{"formula": "adsorbed N2H4 → adsorbed NH2NH + adsorbed H on Ru(10-15) bearing 2.4 Me-amd ligands per nm²", "case": "1.69 nm² cell, Me-amd: N,N'-dimethylacetamidinate", "xc": "harmonic transition-state theory on optB88-vdW//rev-vdW-DF2", "remark": "the same calculation in rev-vdW-DF2 missed its lab check on clean surfaces' barriers; the barrier may be too high, as the path starts above the reactants' lowest state; any barrier to entering the layer is left out", "log10(reaction probability per collision from the gas) at 300 °C, site blocking by the layer ignored": 0.0}
{"formula": "clean h-La2O3(0001) surface", "case": "surface O atom (bonded to 3 La, and to Si of the adsorbate; 0.6 Å above the adsorbate-free surface's top heavy atom) beside reacted SiHCl3 (split into Cl2HSi (on La and O) and Cl (on La)), coverage 0.83 per nm²", "xc": "PBEsol ΔSCF on r2SCAN+rVV10 geometries", "remark": "its lab check passed, but had no case like this; other products may be lower; a little less sure, as it converged slowly", "O 1s core ionization energy (relative to the vacuum level of the surface with no adsorbate, calibrated using one experimental peak) [eV]": 535.82}
{"formula": "monoclinic ZrO2", "sg": "P21/c", "case": "N on O's site next to N on O's site, charge +2, spin 1, on the O site with 3 Zr at a mean 2.09 Å and the O site with 3 Zr at a mean 2.09 Å, about C1 symmetry, nucleus: Zr with 5 O at 2.03 to 2.17 Å and 2 N at 2.23 to 2.38 Å, 2.23 Å from the atom with the most spin", "xc": "DD-PBE0 on HSE06 geometries", "remark": "the ground state is unsure; the sign means little, as η is near 1", "quadrupolar coupling constant of ⁹¹Zr [MHz]": 40.6}
{"formula": "Ti3AlC(001)/m-HfO2(001)/Ti3AlC(001) MIM structure", "case": "Al atom (bonded to 8 Ti at 2.65 to 2.81 Å and 1 Y at 3.41 Å; bonded to the added Y; 0.3 Å into the electrode from the electrode's outer plane) at Y on Hf's site (2.9 Å into the monoclinic HfO2(001) from the electrode's outer plane) in a stack", "xc": "r²SCAN", "remark": "one small model of the interface; the stack's own moments are left out", "Bader charge on Al in the ground state [e]": -1.26}
{"formula": "otherwise adsorbate-free AlN(10-10)", "case": "reaction NH3(g) + C2H5* → NH2* + C2H6(g) (exchange with a surface group; the molecule's H atom bonds to the surface group's C atom, and the rest of the molecule stays on the surface) at a surface Al atom, a neighbouring N bears H, 1.23 nm² cell", "xc": "r2SCAN+rVV10", "zero-point correction to the barrier height measured from the adsorbed reactants [eV]": -0.12, "ΔZPE (separated reactants → transition state) [eV]": 0.00, "ZPE correction to E_ads (before reaction) [eV]": 0.12, "ΔZPVE from isolated reactants to isolated products [eV]": 0.08}
{"formula": "clean CoSi2(111) surface with Si–Co–Si trilayer termination", "case": "surface Co atom (bonded to 7 Si, and to In of the adsorbate; 0.6 Å below the adsorbate-free surface's top heavy atom; one of 3 alike) beside reacted InMe3 (split into CH3In (on Co and Si), CH3 (on Co and Si) and CH3 (on Si)), coverage 0.91 per nm²", "xc": "RPBE ΔSCF on r2SCAN+rVV10 geometries", "remark": "its lab check passed, but had no case like this; other products may be lower", "Co 2p3/2 BE shift from the substrate signal [eV]": -0.22}
{"formula": "Zn at the [1-10]-tilt Σ11 (332) symmetric grain boundary in fcc Cu", "case": "substituting for Cu, 3.34 solute atoms per nm²", "xc": "PBEsol + Landauer transport", "remark": "the same calculation in r2SCAN missed its lab check on pure metals' clean boundaries; may not be converged", "increase in resistance-area product over the clean boundary [fΩ m²]": 0.003, "RA [fΩ m²]": 0.184, "average probability of electron reflection [%]": 17.1, "Landauer G/A [×10¹⁵ S/m²]": 0.9297}
{"formula": "transition state for diffusion of O into the TiN(100) surface", "case": "the most weakly bound atom of an adsorbed layer of 5.6 O atoms/nm² (4 per cell), with the others left on the surface, between its most stable site up to 2.15 Å deep and that 2.15 to 4.3 Å deep", "xc": "rev-vdW-DF2", "remark": "the saddle leads to a state with a displaced host atom", "maximum displacement d_max of any host atom in response to all O in the supercell [Å]": 2.79, "substrate deformation energy per supercell caused by all its O atoms [eV]": 15.27}
{"formula": "aluminum monophosphide", "sg": "F-43m, No. 216", "case": "Mg on Al's site at the Al core of the 30° Shockley partial, Burgers vector 1/6⟨112⟩, line along ⟨110⟩, glide plane (111), core structure: glide set, with its core atoms paired along the line, one defect per 15.5 Å of line", "xc": "r²SCAN", "remark": "this method missed its lab check in Si; includes the potential of a charged line, which depends on the cell", "dislocation binding energy for a Fermi level 1.04 eV above the valence band maximum, positive if attractive [eV]": 0.98, "dislocation binding energy for a Fermi level 1.85 eV above the valence band maximum, positive if attractive [eV]": 0.18}
{"formula": "zinc blende ZnTe", "case": "Sn_Zn defect, net spin 0 μB at charge +2 and 1 μB at charge +1", "xc": "HISS", "offset ΔQ of the potential energy curve minima for charge states +2 and +1 [amu^½ Å]": 3.38, "ΔR_max between charge states +2 and +1 [Å]": 0.13}
{"formula": "N on Si's site near the interface of pseudomorphic Si0.75Ge0.25 on Si(001)", "case": "7.2 Å into the Si from interface 1", "xc": "HISS", "remark": "one site in one model; the same calculation in HSE06 missed its lab check", "(+1/0) charge transition level above the VBM of Si0.75Ge0.25 [eV]": 0.22, "(0/-1) charge transition level above the VBM of Si0.75Ge0.25 [eV]": 0.92}
{"formula": "amorphous Ga-Zn-O with Ga:Zn = 1:5", "case": "Ga atom (bonded to 4 O; 2.62 Å from the defect) at interstitial H (charge +1; as a hydroxyl; nearest metals Ga at 2.4 Å, Zn at 2.4 Å, Zn at 2.5 Å, Ga at 2.6 Å and Zn at 2.7 Å)", "xc": "r²SCAN", "remark": "such values missed their lab check; a learned potential made the glass", "nuclear quadrupole coupling constant C_Q of ⁷¹Ga [MHz]": 9.8, "quadrupolar asymmetry parameter ηQ": 0.67}
{"formula": "6-layer WS2 stacked AbA BcB AbA BcB CaC BcB from bottom to top", "case": "sites lettered from the bottom, anions in capitals", "xc": "rev-vdW-DF2", "remark": "not checked against measurements", "out-of-plane distance between the interfacial atomic planes of layers 1 and 2 from the bottom [Å]": 3.051, "out-of-plane distance between the interfacial atomic planes of layers 2 and 3 from the bottom [Å]": 3.051, "out-of-plane distance between the interfacial atomic planes of layers 3 and 4 from the bottom [Å]": 3.051, "out-of-plane distance between the interfacial atomic planes of layers 4 and 5 from the bottom [Å]": 3.051, "out-of-plane distance between the interfacial atomic planes of layers 5 and 6 from the bottom [Å]": 3.051}
{"formula": "hafnium(IV) oxide", "case": "recoiling Hf atom, monoclinic baddeleyite structure, axes a < b < c, β = 99°, bonded to 7 O, 192-atom cell at 0 K, kicked along [0.39 -0.19 -1], 57° from pointing at a bonded neighbour, on a line that passes 1.2 Å from the O atom 3.5 Å ahead, one trajectory after a recoil of 42.8 eV", "xc": "r2SCAN molecular dynamics", "remark": "may be off, as a trajectory didn't conserve energy well", "E_pot(t = 92.59 fs) − E_pot(perfect crystal) [eV]": 25.41, "E_pot(t = 138.32 fs) − E_pot(perfect crystal) [eV]": 29.43, "E_pot(t = 208.14 fs) − E_pot(perfect crystal) [eV]": 28.25, "E_pot(t = 309.01 fs) − E_pot(perfect crystal) [eV]": 25.97, "E_pot(t = 462.7 fs) − E_pot(perfect crystal) [eV]": 21.73, "E_pot(t = 695.07 fs) − E_pot(perfect crystal) [eV]": 13.99}
{"formula": "gaseous Mg(EtCp)(OH)", "case": "name: (ethylcyclopentadienyl)(hydroxo)magnesium", "xc": "B2GP-PLYP-D3(BJ)//ωB97X-D3(BJ)", "remark": "not checked against measurements", "vertical ionization energy [eV]": 8.52, "adiabatic IE [eV]": 8.16}
{"formula": "bare GaN(10-10)", "case": "band of the rock of CH3 bonded to Si (the highest in wavenumber of 3 such; 3 modes per cell) at the reacting site after the step SiMe3(NMe2) → SiMe3* + NMe2*, 1.0 nm² cell", "xc": "rev-vdW-DF2", "remark": "the product may have lower forms", "ω_harm (intensity-weighted mean) [1/cm]": 818}
{"formula": "the reaction Ti(CH3)2Cp2* → Ti(CH3)Cp2* + CH3* on Si/Ti-terminated Ti5Si3(0001)", "xc": "harmonic transition-state theory on optB88-vdW//rev-vdW-DF2", "remark": "the same calculation in rev-vdW-DF2 missed its lab check on barriers; the program warned about an electronic state; an adsorbate's ring lies on the surface, and has nearly left its metal", "common logarithm of the rate constant of the back reaction in s⁻¹ per site, at 300 °C and unit coverages": -20.5}
{"formula": "amorphous In-Zn-O with In:Zn = 5:1", "case": "O atom (bonded to 2 In and 2 Zn; 3.51 Å from the defect) at interstitial H (charge -1; as H on metal; nearest metals Zn at 1.8 Å, In at 2.0 Å, In at 3.3 Å, In at 3.3 Å and In at 3.4 Å)", "xc": "r²SCAN", "remark": "such values missed their lab check; a learned potential made the glass; usually not the lowest form at this charge", "¹⁷O QCC (C_Q) [MHz]": 3.99, "quadrupolar asymmetry parameter ηQ": 0.38}
{"formula": "wet-etch cleavage of the Si-C bond of SiF3-C6H5 by HF in water (cluster stand-in for an as-deposited or plasma-exposed low-k film)", "case": "3 further explicit waters, etchant at 1 mol/L, associative path", "xc": "ωB97M-V/C-PCM//B3LYP-D4", "remark": "this method missed its lab check", "activation free energy at 25 °C (largest rise from the reactants or any earlier minimum) [kJ/mol]": 119.6, "log10 of the pseudo-first-order Eyring rate constant per bond in s⁻¹ at 25 °C and 1 mol/L etchant": -8.2}
{"formula": "amorphous-phase ZrSiO4", "case": "reaction Si-O + H2 → Si-H + H-O of one molecule with one Si-O bond, at one 1.65 Å bond picked as typical, with the attacked Si bonded to 4 O, and the leaving O to 1 Si and 2 Zr at angles of 98° and 139° to the bond", "xc": "r2SCAN on r2SCAN+rVV10 geometries", "remark": "the same calculation in r2SCAN+rVV10 missed its lab check on reaction energies; a learned potential made the glass; the search is unsure in glasses with a metal; the attacked bond doesn't fully break", "energy change on reaction, starting from the free gas and the gas-free glass (negative when favoured) [eV]": 1.95}
{"formula": "amorphous multicomponent oxide with In, Ga and Zn cations in a mole ratio of 1:1:4", "case": "Ga atom (bonded to 4 O; 3.32 Å from the defect) at an O vacancy with one H 2.1 Å away (charge -1; as H on metal; the missing O was bonded to 1 Ga and 2 Zn; the metals nearest to the vacant site are Ga at 1.5 Å, Zn at 1.6 Å, Zn at 1.9 Å, Ga at 3.3 Å and Zn at 3.4 Å)", "xc": "LAK on r2SCAN geometries", "remark": "such values missed their lab check; a learned potential made the glass; it may ionize in a larger cell; metals trap two of the electrons, and in HSE06 such forms are almost never as stable as charge +1", "nuclear quadrupole coupling constant C_Q of ⁷¹Ga [MHz]": -9.5}
{"formula": "amorphous multicomponent oxide with In, Ga and Zn cations in a mole ratio of 3:1:1", "case": "O atom (bonded to 2 In and 1 Ga; 3.82 Å from the defect) at interstitial H (charge -1; as a hydroxyl; nearest metals Zn at 2.3 Å, In at 2.5 Å, Zn at 2.5 Å, In at 2.7 Å and In at 3.0 Å)", "xc": "LAK on r2SCAN geometries", "remark": "such values missed their lab check; a learned potential made the glass; metals trap two of the electrons, and in HSE06 such forms are almost never as stable as charge +1", "¹⁷O QCC (C_Q) [MHz]": 5.13}
{"formula": "pristine tungsten (110) substrate", "case": "C atom (bonded to 3 H and N; one of 8 alike) of intact adsorbed Ti(NMe2)4, coverage 0.88 per nm²", "xc": "r2SCAN on r2SCAN+rVV10 geometries", "remark": "at best metastable, as a reacted form is lower; the hole is probably overscreened in this small cell; a charge-transfer final state, so the main line may lie higher", "q_Bader(C) with the core hole (hole charge included) [e]": -0.77, "increase in the adsorbate's Bader electron population with the core hole (an overestimate of the charge transfer)": 0.74}
{"formula": "4H-carborundum", "case": "vanadium-on-Si substitution next to an As-on-Si substitution, on the hexagonal site of Si and the quasi-cubic site of Si, net spin 1 μB at charge +1 and 2 μB at charge 0", "xc": "HISS", "remark": "this method missed its lab check", "(0/+) defect level above the top of the valence band [eV]": 1.54, "(0/+) defect level below the bottom of the conduction band [eV]": 2.14}
{"formula": "Mo3Al", "sg": "Pm-3n, No. 223", "case": "free-standing 0.61 nm thick (110) film, 7 atomic layers, both faces Mo-terminated and cut 0.87 Å above the next Al layer, 300 K, current along [001]", "xc": "PBEsol on rescaled r2SCAN geometries", "remark": "not checked against measurements; functionals differ widely on its moments", "G_ball/W [G₀/nm]": 8.60, "ballistic conductance per unit cross-sectional area [×10¹⁵ S/m²]": 1.10, "ratio of ballistic conductance per cross-sectional area to that of the bulk": 1.97, "conductivity relative to bulk at the same constant relaxation time": 1.40}
{"formula": "OH/H-terminated Ge(100)-(2×1) (one of each per dimer, all OH on the same side of the dimer row)", "case": "O atom (in C9H21O3Ti; bonded to C and Ti; one of 3 alike) of the adsorbed product of the step O-H* + Ti(OiPr)4 → O-Ti(OiPr)3* + iPrOH, coverage 0.78 per nm²", "xc": "r2SCAN ΔSCF on r2SCAN+rVV10 geometries", "remark": "not checked against measurements; the product may have lower forms", "oxygen 1s core-level binding-energy shift relative to O bonded to C and Ti in gaseous Ti(OiPr)4 [eV]": -0.48, "initial-state part of the O 1s shift (relative to O bonded to C and Ti in gaseous Ti(OiPr)4) [eV]": 0.78, "final-state (screening) part of the O 1s shift (relative to O bonded to C and Ti in gaseous Ti(OiPr)4) [eV]": -1.26}
{"formula": "metathesis reaction WBr5 + SiCl4 → WBr4Cl + SiBrCl3 in the gas phase", "xc": "ωB97X-D3(BJ)", "newly formed W–Cl bond distance in product 1 [Å]": 2.21, "Mayer's bond order for the new tungsten-chlorine bond in the first-listed product": 1.25, "Hirshfeld charge of W in the first product [e]": 0.41, "Si-Br distance (new bond, second product) [Å]": 2.18, "BO_Mayer(Si–Br) of the new bond in product 2": 1.25, "Hirshfeld partial charge q(Si) in the second product [e]": 0.32}
{"formula": "hafnium(IV) silicate", "sg": "I4_1/amd, No. 141", "case": "Ti_Hf–La_Hf complex, charge +1, spin 1, about C1 symmetry, nucleus: La with 8 O at 2.31 to 2.46 Å, part of the defect, 4.83 Å from the atom with the most spin", "xc": "r2SCAN on HSE06 geometries", "net spin within the atom's Voronoi cell [electrons]": 0.011}
{"formula": "amorphous multicomponent oxide with In, Ga and Zn cations in a mole ratio of 10:1:1", "case": "In atom (bonded to 6 O; 3.83 Å from the defect) at an O vacancy holding one H (charge +1; as H on metal; the missing O was bonded to 1 In, 1 Ga and 1 Zn; nearest metals Ga at 1.8 Å, Zn at 2.0 Å, In at 2.2 Å, In at 3.3 Å and In at 3.7 Å)", "xc": "HSE06 on r2SCAN geometries", "remark": "such values missed their lab check, which had only other elements; a learned potential made the glass; the structure isn't a minimum in HSE06", "¹¹⁵In quadrupolar coupling constant C_Q [MHz]": -339}
{"formula": "Cu2O(111) (clean surface)", "case": "etch step CH2F2(g) → CH2F (on 1 Cu) + F (on 1 Cu), with the surface's Cu-Cu and Cu-Cu formed (CH2F2 breaking its C-F bond), 1.24 nm² cell", "xc": "r2SCAN+rVV10", "remark": "the saddle covers only a later part of the step; the surface is metastable, as it has a lower form", "fluorine–carbon separation in the transition state for the bond that breaks [Å]": 2.05, "lower bound on the imaginary frequency of the transition state [1/cm]": 305}
{"formula": "beta-Si3N4 (0001) surface bearing 6.0 NH2 and 6.0 NH per nm²", "case": "etch step (*N)2Si(OH)2 + H2O(g) + NH3(g) → (*N)Si(OH)3 + *NH + NH3(g) (H2O breaking the Si-N back bond, with NH3 as the proton's relay; once the site has reacted with 1 H2O; the site also has a dative bond to *NH2), 1.50 nm² cell", "xc": "RPBE//r2SCAN+rVV10", "remark": "not checked against measurements", "coadsorption energy of the two molecules before reaction (negative = bound) [eV]": -0.23}
{"formula": "dissociation of adsorbed HCOOH into adsorbed COOH and H on CO-precovered Rh(211) (9.4 CO per nm²)", "case": "1.07 nm² cell", "xc": "harmonic transition-state theory on RPBE//rev-vdW-DF2", "remark": "the barrier may be too high, as the path starts above the reactants' lowest state; the reactant is unbound in this method, so this means little", "log10(kf/s⁻¹) at 200 °C": 0.8, "log10(kf/s⁻¹) at 300 °C": 2.8, "log10(kf/s⁻¹) at 400 °C": 4.2}